DFT results

We ran r2SCAN shifted to the HSE06 gap + spin-orbit coupling on KTlCu2Br4 (I222) and found that its static refractive index n(0) is 2.01, its electronic contribution to the dielectric constant is 4.04, its optical constant n at 589 nm is 2.10, its Δn (long-wavelength limit) is 0.033, its Δn(589 nm) is 0.017 and its constringence is 15.
When Au4Zn (I4/m) is calculated with r²SCAN, the Au 5d electron count per atom (filled states) is 9.8, the gold 5d band centre (filled states only, Fermi level at zero) is -4.57 eV, the Zn 3d electron count per atom (filled states) is 10 and the zinc 3d band centre (filled states only, Fermi level at zero) is -7.77 eV.
We ran HSE on C2H7N (P21/c) and found that its calculated minimum vertical gap between the valence and conduction bands is 6.77 eV and its calculated energy gap including spin-orbit interaction is 6.75 eV.
When FeRh5Pd2 (I4/mmm) is calculated with r²SCAN, the ρ × λ (worst axis) is 10.8 ×10⁻¹⁶ Ω m² and the spin polarisation of the current is -2 %.
We ran r²SCAN on CaCu2Si (P63/mmc) and found that its unscreened free-electron (Drude) plasma energy is 5.52 eV, its lowest of the three principal unscreened plasma energies is 3.47 eV, its lowest plasmon energy is 13.15 eV, its −Re(ε)/Im(ε) at a wavelength of 633 nm is 0.53, its fraction of incident sunlight absorbed by an opaque specimen is 42 % and its visible transmittance T_vis at a film thickness of 10 nm is 42 %.
When Ca2Ir2Si (C2/c) is calculated with r²SCAN, the average Bader volume of Ca is 13.7 Å³, the average Bader volume of Ir is 29.3 Å³ and the average Bader volume of Si is 14.9 Å³.
When C20H26N4O6S2 (P-1) is calculated with r2SCAN+rVV10, the first-neighbor distance r(O–S) is 1.52 Å.
When BaSrTeSe (R3m) is calculated with HSE, the calculated band-gap energy is 2.4 eV.
When ZnFe2F6 (P21/c) is calculated with r2SCAN+U, the electron m* at 7° relative to the a axis is 0.50 m_0, the electron effective mass at 7° from the normal to the ab plane is 0.54 m_0 and the b-axis electron effective mass is 0.58 m_0.
We ran r²SCAN on Ca2Mg(BO3)2 (C2/m) and found that its average Bader volume of Ca is 11.5 Å³, its average Bader volume of Mg is 4.5 Å³, its average Bader volume of B is 1.5 Å³ and its average Bader volume of O is 13.9 Å³.
We ran r²SCAN on Li3ErY2Se6 (C2/m) and found that its E_f is -2.0 eV per atom.
We ran r²SCAN on Cu2AuSn4 (R-3m) and found that its first-neighbor distance r(Cu–Au) is 2.66 Å and its first-neighbor distance r(Cu–Sn) is 2.68 Å.